Calculations on fcc Ca (Fm-3m) (+1.5% uniaxial strain along [111]) with DFT (PBEsol) yield a phonon-limited resistivity at 300 K of 10.1 μΩ cm. As measured, unstrained Ca (Fm-3m) has a resistivity of 3.42 μΩ cm (under normal conditions).